Relaxed structures from a DFT study of Co substituting for Ni at the coincidence interface of NiAl(110) with O-terminated α-quartz SiO2(0001)

They can include metastable forms and reference structures, such as a clean host or a free molecule. Learned potentials proposed many of the starting structures, and made any amorphous part.

A periodic cell (Al92CoNi91O96Si40, net moment 1.4 μB), relaxed in r2SCAN with the first 54 atoms held:
320
Lattice="8.5906 0 0 0 20.2483 0 -0.2055 -1.1179 22.9978" pbc="T T T"
Al 0.323 1.729 0.011
Al 5.979 9.548 0.025
Al 0.394 13.598 -0.001
Ni 4.376 11.595 0.145
Ni 4.623 15.631 0.084
Ni 7.573 15.771 0.084
Al 6.074 5.73 0.183
Ni 1.766 19.882 0.2
Ni 4.412 19.917 0.238
Ni 7.407 20.069 0.189
Ni 7.306 3.6 0.286
Ni 2.131 4.267 0.263
Ni 1.568 7.398 0.301
Ni 7.726 11.599 0.334
Ni 4.506 3.777 0.377
Ni 7.671 7.635 0.387
Ni 3.167 9.546 0.438
Ni 1.755 11.624 0.533
O 2.204 10.683 20.132
Si 1.721 12.199 20.113
Si 6.151 -0.818 20.418
Si 1.805 7.101 20.401
Si 5.924 9.851 20.381
Si 6.051 14.707 20.443
Si 1.688 17.089 20.406
Si 5.831 4.633 20.533
Si 1.35 2.234 20.606
O 5.475 0.411 21.19
O 1.165 8.38 21.202
O 6.087 8.532 21.294
O 2.344 15.921 21.348
O 1.01 3.581 21.419
O 5.422 11.062 21.354
O 6.557 13.489 21.383
O 5.229 15.69 21.448
O 6.41 18.176 21.432
O 2.326 6.003 21.451
Al 2.36 9.73 21.535
O 0.728 17.831 21.503
O 6.87 3.853 21.569
O 1.46 12.817 21.64
O 1.416 0.973 21.668
O 4.889 5.296 21.715
Al -0.101 4.444 22.546
Al 3.287 5 22.596
Al 5.874 12.322 22.563
Al 5.809 16.915 22.613
Al 5.644 0.659 22.918
Al 0.334 8.46 22.94
Al 3.006 16.685 22.894
Al 0.069 16.781 22.876
Al 2.833 0.674 22.972
Al 2.891 12.56 22.989
Ni 1.487 14.754 22.977
Ni 4.701 13.734 1.818
Ni 4.66 17.79 1.838
Ni 7.374 17.813 1.771
Ni 7.426 13.738 1.92
Al 3.175 15.744 1.942
Ni 1.737 17.769 1.904
Ni 7.422 1.65 2.009
Al 0.363 3.654 2.034
Al 0.328 15.735 1.969
Al 6.058 15.76 1.977
Al 0.269 19.821 2.047
Ni 1.721 1.559 2.066
Ni 4.567 1.608 2.077
Ni 4.497 5.673 2.066
Ni 7.556 5.652 2.066
Al 6.01 7.649 2.084
Al 3.199 7.735 2.054
Ni 7.48 9.663 2.057
Al 6.046 11.711 2.069
Ni 1.757 13.706 2.098
Al 3.124 19.814 2.124
Al 6.003 19.863 2.063
Al 6 3.66 2.204
Ni 1.767 5.702 2.182
Ni 4.723 9.708 2.188
Al 3.271 11.689 2.25
Al 3.117 3.593 2.253
Al 0.371 7.698 2.268
Ni 1.689 9.721 2.309
Al 0.283 11.718 2.318
Al 0.269 17.768 3.919
Al 3.186 17.772 3.943
Al 6.029 13.745 4.046
Ni 1.752 15.747 3.956
Ni 4.622 15.772 3.981
Ni 7.454 15.751 4.001
Al 6.038 17.789 3.964
Al 0.28 1.591 4.094
Al 3.142 1.582 4.139
Al 6.034 1.596 4.112
Ni 7.495 3.618 4.113
Al 0.318 5.643 4.142
Al 6.035 5.636 4.108
Ni 7.438 7.646 4.111
Ni 4.609 7.652 4.076
Al 0.296 13.75 4.11
Al 3.221 13.745 4.078
Ni 1.687 19.808 4.077
Ni 4.6 19.805 4.066
Ni 7.458 19.811 4.067
Ni 1.682 3.611 4.179
Ni 4.592 3.621 4.179
Al 3.163 5.643 4.166
Ni 1.803 7.682 4.169
Al 0.287 9.7 4.214
Al 3.212 9.694 4.195
Al 6.069 9.686 4.159
Ni 1.776 11.717 4.236
Ni 4.662 11.702 4.226
Ni 7.422 11.743 4.219
Ni 1.722 17.794 5.886
Al 0.356 15.747 6.043
Al 3.139 15.758 6.035
Al 6.034 15.76 6.048
Ni 4.572 17.798 6.004
Ni 7.49 17.76 5.982
Ni 4.606 1.609 6.144
Ni 7.492 5.642 6.139
Al 6.027 7.65 6.14
Ni 1.769 13.717 6.148
Al 0.293 19.809 6.114
Al 3.136 19.824 6.083
Al 6.034 19.81 6.082
Ni 1.681 1.584 6.184
Ni 7.481 1.58 6.181
Al 0.301 3.622 6.216
Al 3.122 3.611 6.173
Al 6.07 3.602 6.179
Ni 4.61 5.605 6.155
Ni 1.712 5.66 6.18
Al 0.311 7.679 6.151
Al 3.201 7.663 6.16
Ni 1.746 9.718 6.213
Ni 4.635 9.688 6.208
Ni 7.465 9.698 6.175
Al 0.298 11.725 6.241
Al 3.207 11.717 6.22
Al 6.052 11.741 6.245
Ni 4.613 13.749 6.153
Ni 7.464 13.75 6.172
Ni 4.488 15.793 8.032
Ni 7.592 15.761 8.027
Al 0.356 17.775 7.956
Al 3.081 17.797 7.96
Al 6.035 17.762 7.967
Al 3.151 1.579 8.109
Ni 4.546 3.596 8.143
Al 6.081 5.633 8.112
Ni 1.772 7.683 8.131
Ni 7.46 7.678 8.127
Ni 4.55 19.785 8.06
Ni 7.471 19.794 8.135
Al 6.039 1.528 8.156
Al 0.284 1.583 8.242
Al 3.164 5.643 8.151
Al 0.284 5.678 8.228
Co 4.603 7.648 8.15
Al 0.29 9.705 8.195
Al 3.198 9.67 8.191
Al 6.064 9.684 8.168
Al 0.366 13.725 8.157
Al 3.217 13.726 8.198
Al 5.964 13.832 8.237
Ni 1.72 19.837 8.226
Ni 1.727 3.626 8.306
Ni 7.538 3.611 8.268
Ni 1.808 11.721 8.265
Ni 4.633 11.703 8.267
Ni 1.78 15.707 8.288
Ni 7.39 11.768 8.353
Ni 6.078 15.839 9.848
Ni 4.551 17.754 9.765
Ni 7.477 17.828 9.797
Ni 7.495 13.809 9.945
Ni 4.56 1.575 10
Ni 1.766 5.639 10.034
Ni 4.673 5.674 9.97
Ni 4.681 9.656 10.026
Ni 1.678 17.811 9.957
Ni 1.836 1.581 10.059
Ni 7.373 1.641 10.142
Al 5.967 3.598 10.084
Ni 7.404 5.593 10.149
Ni 0.329 7.628 10.065
Ni 7.458 9.598 10.092
Ni 1.715 9.711 10.051
Ni 1.796 13.653 10.109
Al 6.073 7.659 10.197
Ni 5.925 19.725 10.174
Al 0.127 -0.388 10.347
Al 0.304 11.755 10.324
Al 0.243 15.861 10.319
Al 3.299 -0.507 10.441
Al 3.148 7.667 10.39
Al 3.259 11.618 10.357
Al 3.288 15.817 10.355
Al 3.248 3.661 10.506
Al 0.391 3.576 10.612
Al 6.041 11.729 10.576
O 4.573 12.36 11.63
O 7.638 11.296 11.698
O 3.154 14.546 11.655
Al 6.007 17.512 11.663
O 0.194 15.341 12.024
Al 5.543 0.889 12.092
Al 0.955 8.034 12.205
Al 1.365 18.365 12.181
O 0.319 -0.426 12.316
O 3.618 4.132 12.275
O 0.647 4.179 12.312
Al 5.277 5.383 12.285
O 7.085 5.6 12.296
O 2.782 7.954 12.273
O 2.916 19.206 12.54
O 7.114 1.446 12.65
Si 3.949 13.522 12.654
O 4.613 17.171 12.689
O 7.233 17.38 12.896
O 0.485 9.431 13.095
O 4.458 1.718 13.163
Si 8.359 5.189 13.179
O 4.993 6.839 13.157
Si 8.163 10.729 13.179
Si 8.21 16.183 13.24
Si 8.284 0.656 13.387
Si 4.027 18.432 13.439
Si 4.012 3.175 13.526
Si 3.837 7.833 13.529
O 5.134 14.289 13.475
O 0.641 6.608 13.688
O 2.966 12.726 13.708
O 0.993 17.237 13.681
O 5.244 19.514 13.731
O 0.414 11.967 13.817
O 0.803 1.69 13.936
O 5.303 4.182 13.942
O 4.435 9.273 13.97
O 6.828 10.401 14.003
O 7.566 15.187 14.352
O 7.802 4.599 14.601
O 7.658 -0.166 14.658
O 2.936 3.087 14.723
Si 1.768 12.184 14.687
O 2.992 7.204 14.759
Si 6.088 14.6 14.765
O 3.298 17.936 14.804
Si 5.715 9.659 14.884
Si 6.162 -0.584 15.097
Si 1.822 17.387 15.136
Si 1.734 2.097 15.186
Si 6.325 4.404 15.225
Si 1.465 6.945 15.156
O 2.039 10.774 15.46
O 6.243 13.197 15.544
O 6.291 8.315 15.592
O 1.729 15.911 15.693
O 2.222 0.697 15.824
O 0.945 8.313 15.844
O 1.515 13.3 15.829
O 5.443 15.697 15.773
O 6.134 18.263 15.859
O 5.468 0.565 15.981
O 5.845 5.708 16.029
O 5.282 10.725 16.006
O 6.229 3.09 16.125
O 1.416 5.656 16.108
O 1.151 18.483 16.094
O 0.976 2.979 16.315
Si 1.548 9.67 16.555
Si 5.728 12.133 16.65
Si 6.057 7.169 16.704
Si 1.575 14.651 16.691
Si 5.755 16.961 16.74
Si 1.709 -0.434 16.858
Si 5.677 1.823 16.962
Si 1.241 4.372 17.091
O 2.833 9.264 17.439
O 4.397 12.651 17.391
O 0.365 10.261 17.488
O 0.203 14.781 17.536
O 4.255 2.205 17.631
O 7.388 7.071 17.626
O 4.76 7.496 17.596
O 2.88 14.735 17.633
O 4.405 17.215 17.606
O 0.462 0.124 17.693
O 6.929 11.935 17.691
O 7.055 16.725 17.674
O 2.982 -0.81 17.757
O -0.114 4.644 17.942
O 2.579 4.225 18.024
O 6.756 1.435 18.075
Si 3.864 8.545 18.445
Si 3.844 13.732 18.445
Si 8.054 11.137 18.513
Si 8.145 15.893 18.524
Si 3.873 18.39 18.598
Si 3.602 3.174 18.745
Si 7.952 5.99 18.684
Si 8.04 0.761 18.763
O 0.806 16.75 19.088
O 4.819 9.603 19.2
O 0.372 12.282 19.232
O 5.11 14.417 19.159
O 5.211 19.066 19.155
O 0.65 6.567 19.432
O 0.182 1.961 19.545
O 4.847 3.884 19.508
O 3.049 7.689 19.556
O 7.331 10.213 19.628
O 2.93 13.098 19.587
O 6.742 5.648 19.695
O 7.592 -0.398 19.784
O 2.767 2.322 19.832
O 7.418 15.314 19.833
O 2.963 17.906 19.835

A periodic cell (Al92CoNi91O96Si40, net moment 1.8 μB), relaxed in r2SCAN with the first 54 atoms held:
320
Lattice="8.5906 0 0 0 20.2483 0 -0.2055 -1.1179 22.9978" pbc="T T T"
Al 0.323 1.729 0.011
Al 5.979 9.548 0.025
Al 0.394 13.598 -0.001
Ni 4.376 11.595 0.145
Ni 4.623 15.631 0.084
Ni 7.573 15.771 0.084
Al 6.074 5.73 0.183
Ni 1.766 19.882 0.2
Ni 4.412 19.917 0.238
Ni 7.407 20.069 0.189
Ni 7.306 3.6 0.286
Ni 2.131 4.267 0.263
Ni 1.568 7.398 0.301
Ni 7.726 11.599 0.334
Ni 4.506 3.777 0.377
Ni 7.671 7.635 0.387
Ni 3.167 9.546 0.438
Ni 1.755 11.624 0.533
O 2.204 10.683 20.132
Si 1.721 12.199 20.113
Si 6.151 -0.818 20.418
Si 1.805 7.101 20.401
Si 5.924 9.851 20.381
Si 6.051 14.707 20.443
Si 1.688 17.089 20.406
Si 5.831 4.633 20.533
Si 1.35 2.234 20.606
O 5.475 0.411 21.19
O 1.165 8.38 21.202
O 6.087 8.532 21.294
O 2.344 15.921 21.348
O 1.01 3.581 21.419
O 5.422 11.062 21.354
O 6.557 13.489 21.383
O 5.229 15.69 21.448
O 6.41 18.176 21.432
O 2.326 6.003 21.451
Al 2.36 9.73 21.535
O 0.728 17.831 21.503
O 6.87 3.853 21.569
O 1.46 12.817 21.64
O 1.416 0.973 21.668
O 4.889 5.296 21.715
Al -0.101 4.444 22.546
Al 3.287 5 22.596
Al 5.874 12.322 22.563
Al 5.809 16.915 22.613
Al 5.644 0.659 22.918
Al 0.334 8.46 22.94
Al 3.006 16.685 22.894
Al 0.069 16.781 22.876
Al 2.833 0.674 22.972
Al 2.891 12.56 22.989
Ni 1.487 14.754 22.977
Ni 4.698 13.731 1.824
Ni 4.662 17.79 1.837
Ni 7.374 17.808 1.765
Ni 7.427 13.736 1.92
Al 3.175 15.745 1.941
Ni 1.736 17.768 1.904
Ni 7.424 1.649 2.009
Al 0.365 3.652 2.035
Al 0.328 15.735 1.968
Al 6.057 15.759 1.975
Al 0.266 19.82 2.05
Ni 1.721 1.556 2.067
Ni 4.569 1.606 2.079
Ni 7.557 5.649 2.066
Ni 4.497 5.672 2.066
Al 6.012 7.647 2.089
Al 3.2 7.734 2.055
Ni 7.481 9.663 2.058
Al 6.046 11.708 2.067
Ni 1.757 13.705 2.097
Al 3.125 19.812 2.124
Al 6.006 19.861 2.065
Al 6.001 3.658 2.203
Ni 1.768 5.701 2.183
Ni 4.724 9.705 2.191
Al 3.27 11.685 2.249
Al 3.117 3.59 2.253
Al 0.37 7.696 2.269
Ni 1.69 9.717 2.311
Al 0.284 11.715 2.318
Al 0.268 17.769 3.917
Al 3.188 17.77 3.94
Al 6.032 13.745 4.045
Ni 1.752 15.746 3.954
Ni 7.456 15.749 3.997
Ni 4.623 15.769 3.98
Al 6.042 17.789 3.962
Al 0.283 1.591 4.098
Al 3.143 1.578 4.141
Al 6.037 1.593 4.114
Ni 7.496 3.616 4.109
Al 0.32 5.638 4.145
Al 6.035 5.631 4.109
Ni 4.609 7.648 4.082
Ni 7.445 7.632 4.122
Al 0.297 13.747 4.109
Al 3.22 13.743 4.077
Ni 1.687 19.807 4.078
Ni 4.602 19.802 4.067
Ni 7.461 19.82 4.083
Ni 1.685 3.608 4.184
Ni 4.595 3.607 4.174
Al 3.165 5.639 4.166
Ni 1.799 7.678 4.169
Al 0.287 9.696 4.218
Al 3.214 9.692 4.198
Al 6.07 9.681 4.163
Ni 1.776 11.714 4.237
Ni 4.665 11.708 4.215
Ni 7.422 11.74 4.216
Ni 1.722 17.79 5.882
Al 0.357 15.744 6.04
Al 3.14 15.755 6.031
Al 6.035 15.757 6.046
Ni 4.575 17.794 6
Ni 7.492 17.754 5.982
Ni 4.609 1.601 6.147
Ni 4.611 5.611 6.149
Al 6.033 7.648 6.136
Ni 1.771 13.713 6.147
Al 0.296 19.807 6.119
Al 3.138 19.819 6.081
Al 6.036 19.806 6.087
Ni 1.686 1.579 6.188
Ni 7.482 1.579 6.194
Al 0.306 3.62 6.219
Al 3.13 3.609 6.173
Al 6.069 3.599 6.18
Ni 7.492 5.639 6.151
Ni 1.718 5.663 6.181
Al 0.313 7.676 6.163
Al 3.199 7.663 6.155
Ni 1.747 9.711 6.218
Ni 4.637 9.682 6.218
Ni 7.465 9.689 6.185
Al 0.298 11.72 6.24
Al 3.209 11.713 6.217
Al 6.053 11.736 6.242
Ni 4.614 13.744 6.151
Ni 7.464 13.746 6.17
Ni 4.489 15.79 8.027
Ni 7.591 15.761 8.024
Al 0.359 17.771 7.955
Al 3.083 17.797 7.953
Al 6.035 17.758 7.967
Al 3.156 1.574 8.11
Al 3.166 5.641 8.141
Al 6.08 5.631 8.116
Ni 1.789 7.682 8.132
Ni 7.444 7.68 8.133
Ni 4.552 19.786 8.057
Ni 7.473 19.786 8.14
Al 6.05 1.523 8.183
Ni 4.553 3.597 8.156
Al 0.283 5.68 8.24
Ni 4.607 7.656 8.155
Al 0.292 9.695 8.203
Al 3.191 9.68 8.191
Al 6.071 9.699 8.174
Al 0.366 13.728 8.153
Al 3.219 13.724 8.196
Al 5.964 13.83 8.236
Ni 1.72 19.839 8.229
Al 0.279 1.586 8.259
Ni 1.746 3.624 8.311
Co 7.517 3.612 8.251
Ni 1.799 11.725 8.261
Ni 4.633 11.703 8.264
Ni 7.399 11.771 8.349
Ni 1.784 15.705 8.283
Ni 6.079 15.837 9.845
Ni 4.547 17.747 9.762
Ni 7.478 17.826 9.795
Ni 7.497 13.81 9.943
Ni 4.55 1.581 10.013
Ni 1.792 5.661 10.03
Ni 4.658 5.706 9.974
Ni 4.673 9.653 10.023
Ni 1.688 17.802 9.952
Ni 1.844 1.585 10.063
Al 5.971 3.61 10.094
Ni 0.332 7.638 10.061
Ni 7.453 9.606 10.097
Ni 1.723 9.716 10.055
Ni 1.794 13.654 10.105
Ni 7.38 1.652 10.204
Ni 7.388 5.614 10.153
Al 6.074 7.674 10.224
Ni 5.918 19.717 10.169
Al 0.144 -0.396 10.331
Al 3.257 11.623 10.349
Al 0.305 11.755 10.326
Al 3.293 15.808 10.35
Al 0.245 15.86 10.314
Al 3.302 -0.507 10.433
Al 3.139 7.686 10.423
Al 3.247 3.669 10.506
Al 0.38 3.604 10.587
Al 6.043 11.736 10.567
O 4.572 12.352 11.626
O 7.633 11.306 11.7
O 3.157 14.542 11.654
Al 6.007 17.507 11.658
O 0.196 15.34 12.02
Al 5.524 0.869 12.095
Al 0.941 8.042 12.209
Al 1.372 18.355 12.173
O 0.333 -0.433 12.306
O 3.631 4.139 12.274
O 0.642 4.195 12.295
Al 5.269 5.405 12.291
O 7.076 5.613 12.304
O 2.767 7.966 12.299
O 2.918 19.201 12.538
O 7.135 1.431 12.56
Si 3.95 13.516 12.651
O 4.622 17.168 12.699
O 7.239 17.384 12.888
O 0.466 9.435 13.101
O 4.496 1.734 13.192
Si 8.356 5.195 13.175
O 4.988 6.858 13.165
Si 8.152 10.739 13.182
Si 8.212 16.184 13.235
Si 8.289 0.661 13.354
Si 4.027 18.429 13.438
Si 4.02 3.187 13.531
Si 3.827 7.843 13.547
O 5.136 14.281 13.473
O 0.635 6.612 13.692
O 2.965 12.722 13.704
O 0.998 17.234 13.677
O 5.238 19.524 13.723
O 0.409 11.972 13.822
O 0.792 1.704 13.918
O 5.297 4.206 13.953
O 4.421 9.282 13.994
O 6.812 10.415 14.002
O 7.566 15.189 14.347
O 7.641 -0.135 14.629
O 7.804 4.593 14.594
O 2.925 3.094 14.71
Si 1.766 12.187 14.687
O 2.989 7.198 14.774
Si 6.089 14.6 14.762
O 3.299 17.94 14.806
Si 5.712 9.667 14.893
Si 6.159 -0.576 15.089
Si 1.821 17.391 15.133
Si 1.723 2.104 15.173
Si 6.329 4.411 15.228
Si 1.458 6.947 15.161
O 2.037 10.777 15.462
O 6.246 13.201 15.548
O 6.297 8.323 15.594
O 1.728 15.918 15.697
O 2.211 0.702 15.81
O 0.94 8.318 15.844
O 1.519 13.307 15.827
O 5.444 15.702 15.767
O 6.146 18.266 15.842
O 5.466 0.562 15.988
O 5.861 5.714 16.038
O 5.287 10.728 16.021
O 6.228 3.089 16.118
O 1.404 5.659 16.112
O 1.145 18.491 16.083
O 0.969 2.982 16.307
Si 1.544 9.674 16.556
Si 6.063 7.179 16.708
Si 5.728 12.141 16.656
Si 1.573 14.656 16.692
Si 5.758 16.969 16.731
Si 1.703 -0.427 16.849
Si 5.675 1.826 16.962
Si 1.234 4.372 17.091
O 2.828 9.268 17.442
O 4.392 12.662 17.387
O 0.358 10.268 17.485
O 0.198 14.785 17.532
O 4.252 2.211 17.627
O 7.391 7.082 17.635
O 4.76 7.503 17.593
O 2.874 14.743 17.639
O 4.407 17.229 17.592
O 0.456 0.13 17.684
O 6.925 11.948 17.702
O 7.054 16.732 17.67
O 2.976 -0.803 17.751
O -0.122 4.645 17.941
O 2.571 4.223 18.023
O 6.754 1.442 18.076
Si 3.862 8.549 18.444
Si 3.841 13.738 18.446
Si 8.051 11.142 18.515
Si 8.142 15.896 18.522
Si 3.87 18.396 18.592
Si 3.599 3.176 18.745
Si 7.951 5.992 18.687
Si 8.038 0.764 18.761
O 0.804 16.751 19.088
O 4.817 9.604 19.201
O 0.372 12.284 19.234
O 5.108 14.42 19.159
O 5.207 19.07 19.155
O 0.652 6.562 19.433
O 0.183 1.96 19.544
O 4.845 3.887 19.506
O 3.048 7.689 19.554
O 7.331 10.213 19.627
O 2.93 13.098 19.588
O 6.74 5.651 19.696
O 7.59 -0.398 19.779
O 2.767 2.322 19.831
O 7.416 15.315 19.829
O 2.961 17.905 19.827

A periodic cell (Al92CoNi91O96Si40, net moment 1.7 μB), relaxed in r2SCAN with the first 54 atoms held:
320
Lattice="8.5906 0 0 0 20.2483 0 -0.2055 -1.1179 22.9978" pbc="T T T"
Al 0.323 1.729 0.011
Al 5.979 9.548 0.025
Al 0.394 13.598 -0.001
Ni 4.376 11.595 0.145
Ni 4.623 15.631 0.084
Ni 7.573 15.771 0.084
Al 6.074 5.73 0.183
Ni 1.766 19.882 0.2
Ni 4.412 19.917 0.238
Ni 7.407 20.069 0.189
Ni 7.306 3.6 0.286
Ni 2.131 4.267 0.263
Ni 1.568 7.398 0.301
Ni 7.726 11.599 0.334
Ni 4.506 3.777 0.377
Ni 7.671 7.635 0.387
Ni 3.167 9.546 0.438
Ni 1.755 11.624 0.533
O 2.204 10.683 20.132
Si 1.721 12.199 20.113
Si 6.151 -0.818 20.418
Si 1.805 7.101 20.401
Si 5.924 9.851 20.381
Si 6.051 14.707 20.443
Si 1.688 17.089 20.406
Si 5.831 4.633 20.533
Si 1.35 2.234 20.606
O 5.475 0.411 21.19
O 1.165 8.38 21.202
O 6.087 8.532 21.294
O 2.344 15.921 21.348
O 1.01 3.581 21.419
O 5.422 11.062 21.354
O 6.557 13.489 21.383
O 5.229 15.69 21.448
O 6.41 18.176 21.432
O 2.326 6.003 21.451
Al 2.36 9.73 21.535
O 0.728 17.831 21.503
O 6.87 3.853 21.569
O 1.46 12.817 21.64
O 1.416 0.973 21.668
O 4.889 5.296 21.715
Al -0.101 4.444 22.546
Al 3.287 5 22.596
Al 5.874 12.322 22.563
Al 5.809 16.915 22.613
Al 5.644 0.659 22.918
Al 0.334 8.46 22.94
Al 3.006 16.685 22.894
Al 0.069 16.781 22.876
Al 2.833 0.674 22.972
Al 2.891 12.56 22.989
Ni 1.487 14.754 22.977
Ni 4.699 13.733 1.824
Ni 4.66 17.79 1.837
Ni 7.375 17.811 1.772
Ni 7.426 13.737 1.921
Al 3.173 15.745 1.943
Ni 1.736 17.771 1.902
Ni 7.423 1.649 2.009
Al 0.363 3.654 2.034
Al 0.329 15.735 1.97
Al 6.057 15.76 1.977
Al 0.269 19.82 2.047
Ni 1.721 1.558 2.065
Ni 4.567 1.608 2.075
Ni 4.497 5.672 2.067
Ni 7.557 5.652 2.066
Al 6.009 7.648 2.084
Al 3.198 7.735 2.057
Ni 7.481 9.662 2.056
Al 6.046 11.71 2.069
Ni 1.757 13.706 2.098
Al 3.125 19.813 2.123
Al 6.002 19.862 2.062
Al 6.002 3.659 2.203
Ni 1.767 5.702 2.186
Ni 4.723 9.708 2.189
Al 3.27 11.688 2.249
Al 3.116 3.593 2.251
Al 0.373 7.699 2.268
Ni 1.69 9.722 2.311
Al 0.283 11.718 2.318
Al 0.271 17.766 3.92
Al 3.184 17.769 3.942
Al 6.031 13.746 4.046
Ni 1.752 15.738 3.963
Ni 4.621 15.769 3.982
Ni 7.454 15.751 4.001
Al 6.037 17.787 3.963
Al 0.28 1.59 4.093
Al 3.141 1.579 4.137
Al 6.035 1.593 4.111
Ni 7.495 3.616 4.112
Al 0.318 5.642 4.145
Al 6.034 5.633 4.109
Ni 7.44 7.645 4.108
Ni 4.611 7.651 4.082
Al 0.296 13.747 4.112
Al 3.219 13.743 4.08
Ni 1.687 19.808 4.075
Ni 4.6 19.802 4.064
Ni 7.457 19.808 4.066
Ni 1.683 3.61 4.178
Ni 4.591 3.609 4.17
Al 3.164 5.643 4.168
Ni 1.798 7.691 4.178
Al 0.285 9.699 4.214
Al 3.217 9.694 4.197
Al 6.067 9.686 4.16
Ni 1.777 11.714 4.234
Ni 4.661 11.71 4.22
Ni 7.423 11.742 4.222
Ni 1.722 17.794 5.889
Al 0.355 15.746 6.043
Al 3.139 15.756 6.036
Al 6.032 15.76 6.048
Ni 4.571 17.796 6.001
Ni 7.49 17.757 5.981
Ni 4.606 1.608 6.143
Ni 7.49 5.642 6.142
Al 6.033 7.644 6.134
Al 0.293 19.808 6.112
Al 3.136 19.823 6.081
Al 6.033 19.808 6.08
Ni 1.681 1.583 6.181
Ni 7.48 1.579 6.179
Al 0.302 3.623 6.214
Al 3.123 3.61 6.169
Al 6.069 3.6 6.178
Ni 4.612 5.601 6.156
Ni 1.714 5.661 6.185
Al 0.308 7.673 6.159
Al 3.202 7.657 6.157
Ni 1.75 9.704 6.215
Ni 4.637 9.676 6.216
Ni 7.46 9.686 6.174
Al 0.298 11.72 6.242
Al 3.207 11.713 6.225
Al 6.052 11.737 6.243
Ni 1.769 13.71 6.159
Ni 4.614 13.749 6.152
Ni 7.461 13.751 6.171
Ni 4.484 15.79 8.032
Ni 7.591 15.761 8.027
Al 0.355 17.775 7.956
Al 3.083 17.799 7.959
Al 6.033 17.761 7.963
Al 3.15 1.579 8.108
Ni 4.544 3.598 8.143
Al 3.16 5.634 8.146
Al 6.086 5.623 8.111
Ni 1.789 7.678 8.131
Ni 7.447 7.675 8.13
Ni 4.55 19.787 8.057
Ni 7.469 19.793 8.132
Al 6.041 1.528 8.158
Al 0.284 1.579 8.238
Al 0.283 5.683 8.231
Ni 4.605 7.653 8.158
Al 0.289 9.691 8.198
Al 3.191 9.681 8.198
Al 6.073 9.692 8.17
Al 0.366 13.732 8.165
Al 3.215 13.719 8.204
Al 5.964 13.834 8.234
Ni 1.721 19.836 8.224
Ni 1.723 3.624 8.303
Ni 7.545 3.607 8.268
Co 1.781 11.719 8.261
Ni 4.647 11.701 8.272
Ni 7.401 11.772 8.35
Ni 1.782 15.711 8.288
Ni 6.075 15.843 9.846
Ni 4.553 17.758 9.763
Ni 7.47 17.834 9.794
Ni 4.559 1.583 9.999
Ni 1.776 5.648 10.03
Ni 4.667 5.695 9.966
Ni 4.685 9.643 10.027
Ni 7.484 13.818 9.95
Ni 1.681 17.814 9.955
Ni 1.831 1.583 10.058
Ni 7.381 1.645 10.144
Al 5.969 3.599 10.076
Ni 7.394 5.589 10.147
Ni 0.327 7.628 10.062
Ni 7.447 9.598 10.097
Ni 1.709 9.696 10.056
Ni 1.801 13.661 10.126
Al 6.086 7.658 10.223
Ni 5.923 19.731 10.172
Al 0.129 -0.388 10.343
Al 3.249 11.619 10.34
Al 0.31 11.758 10.323
Al 0.24 15.872 10.313
Al 3.299 -0.502 10.435
Al 3.143 7.67 10.415
Al 3.292 15.82 10.356
Al 3.247 3.666 10.497
Al 0.394 3.585 10.61
Al 6.042 11.734 10.571
O 4.566 12.348 11.622
O 7.641 11.302 11.695
O 3.155 14.546 11.655
Al 6.006 17.511 11.662
O 0.194 15.338 12.015
Al 5.54 0.89 12.09
Al 0.941 8.029 12.211
Al 1.365 18.365 12.18
O 0.318 -0.428 12.315
O 3.636 4.141 12.268
O 0.649 4.186 12.312
Al 5.269 5.391 12.286
O 7.076 5.593 12.301
O 2.77 7.956 12.29
O 2.914 19.205 12.542
O 7.114 1.446 12.641
Si 3.947 13.514 12.648
O 4.613 17.17 12.69
O 7.234 17.375 12.893
O 0.48 9.433 13.095
O 4.459 1.722 13.164
Si 8.354 5.187 13.182
O 4.989 6.845 13.162
Si 8.158 10.732 13.177
Si 8.212 16.178 13.234
Si 8.282 0.655 13.383
Si 4.025 18.43 13.439
Si 4.014 3.179 13.524
Si 3.83 7.833 13.54
O 5.135 14.277 13.47
O 0.633 6.609 13.693
O 2.963 12.721 13.702
O 0.994 17.232 13.678
O 5.241 19.514 13.731
O 0.409 11.967 13.821
O 0.799 1.69 13.933
O 5.299 4.186 13.95
O 4.426 9.273 13.984
O 6.818 10.402 13.994
O 7.567 15.18 14.344
O 7.801 4.595 14.603
O 7.655 -0.164 14.654
O 2.929 3.093 14.712
Si 1.766 12.184 14.686
O 2.989 7.195 14.768
Si 6.089 14.596 14.759
O 3.298 17.932 14.804
Si 5.715 9.659 14.886
Si 6.16 -0.584 15.096
Si 1.819 17.387 15.134
Si 1.732 2.1 15.182
Si 6.324 4.404 15.229
Si 1.459 6.945 15.161
O 2.039 10.774 15.46
O 6.244 13.197 15.545
O 6.296 8.316 15.591
O 1.723 15.914 15.697
O 2.224 0.701 15.822
O 0.942 8.315 15.844
O 1.518 13.303 15.825
O 5.444 15.697 15.764
O 6.134 18.263 15.858
O 5.466 0.566 15.981
O 5.848 5.71 16.032
O 5.288 10.724 16.011
O 6.229 3.09 16.129
O 1.407 5.657 16.113
O 1.148 18.488 16.085
O 0.975 2.979 16.313
Si 1.546 9.672 16.555
Si 6.06 7.172 16.705
Si 5.729 12.134 16.652
Si 1.575 14.651 16.692
Si 5.756 16.959 16.736
Si 1.71 -0.432 16.854
Si 5.676 1.821 16.963
Si 1.238 4.37 17.093
O 2.831 9.265 17.44
O 4.396 12.652 17.39
O 0.362 10.264 17.486
O 0.204 14.776 17.54
O 4.255 2.204 17.632
O 7.39 7.072 17.628
O 4.761 7.501 17.594
O 2.882 14.736 17.631
O 4.41 17.212 17.605
O 2.985 -0.815 17.75
O 0.466 0.124 17.694
O 6.928 11.941 17.695
O 7.058 16.72 17.667
O -0.116 4.642 17.946
O 2.577 4.224 18.024
O 6.757 1.431 18.074
Si 3.864 8.547 18.444
Si 3.844 13.732 18.445
Si 8.053 11.139 18.515
Si 8.145 15.891 18.523
Si 3.874 18.387 18.595
Si 3.601 3.174 18.745
Si 7.952 5.99 18.686
Si 8.042 0.76 18.763
O 0.806 16.749 19.088
O 4.817 9.604 19.201
O 0.371 12.282 19.234
O 5.11 14.416 19.159
O 5.21 19.066 19.155
O 0.651 6.565 19.433
O 0.182 1.96 19.545
O 4.847 3.885 19.507
O 3.049 7.688 19.555
O 7.331 10.212 19.627
O 2.928 13.099 19.586
O 6.741 5.65 19.696
O 7.592 -0.4 19.784
O 2.767 2.322 19.832
O 7.417 15.315 19.832
O 2.963 17.905 19.832
